We ran DFT (PBEsol) on Sc substituting for Nb (site 2 of 3) in Nb5Ir4Zn (space group P4/mmm) (1 in 20) and found that its DOS within ~0.4 eV of E_F is 0.811 states/eV per atom. We ran DFT (r2SCAN) on a substitutional lanthanum impurity at the tantalum site (LaTa) in TaMoN (space group P4/nmm, #129) (12.5% La) and found that its DOS within ~0.4 eV of E_F is 0.261 states/eV per atom. When PtNi2Cu3Al6 (space group I4mm, #107) is calculated with DFT (PBEsol), the DOS within ~0.4 eV of E_F is 0.270 states/eV per atom, the VRH shear modulus G is 61.03 GPa, the polycrystalline Young's modulus (Hill) is 162.0 GPa, the elastic tensor component C11 is 264.8 GPa, the elastic tensor component C12 is 59.92 GPa and the elastic tensor component C13 is 141.1 GPa. We ran hybrid DFT (HSE06) on Cu substituting for Au in BaAu2Sn (space group R-3m) (1 in 16) and found that its DOS within ~0.4 eV of E_F is 0.325 states/eV per atom. We ran DFT (LDA) on Mo2GaC MAX phase (space group P6_3/mmc, #194) and found that its DOS within ~0.4 eV of E_F is 0.592 states/eV per atom. We ran MS-PBEl on NpIrSn (space group P-62m, #189) and found that its DOS within ~0.4 eV of E_F is 1.008 states/eV per atom, its electron spin polarization in an energy window around E_F is 69.39 % and its maximum site-projected spin moment is 3.247 μB. We ran vdW-DF-cx on Cu substituting for Ag in SrAg2Al5 (space group Immm) (1 in 8) and found that its DOS within ~0.4 eV of E_F is 0.295 states/eV per atom. When a substitutional antimony impurity at the silicon site (SbSi) in Cr3Si (space group Pm-3n, #223) (1 in 8) is calculated with DFT (r2SCAN), the DOS within ~0.4 eV of E_F is 0.685 states/eV per atom. When a substitutional tungsten impurity at the bismuth site (WBi) in Cu3BiSe4 (space group I-42m, #121) (1 in 4) is calculated with GAM, the DOS within ~0.4 eV of E_F is 0.481 states/eV per atom. We ran r²SCAN+SOC on AuAg2 (space group Fddd, #70) and found that its DOS within ~0.4 eV of E_F is 0.279 states/eV per atom. We ran DFT (PBEsol) on a substitutional hafnium impurity at the titanium site (HfTi) (site 1 of 2) in ZrTi2NbN4 (space group P4mm, #99) (1 in 8) and found that its DOS within ~0.4 eV of E_F is 0.420 states/eV per atom. When a neutral tungsten monovacancy (v_W) (next to 6 Se) in W3VS4Se4 (space group P3m1, #156) (36-atom cell) is calculated with DFT (LDA), the DOS within ~0.4 eV of E_F is 0.410 states/eV per atom, the electron spin polarization in an energy window around E_F is -4.96 %, the net magnetic moment of the simulation cell (spin only) is 2 μB and the maximum site-projected spin moment is 0.676 μB.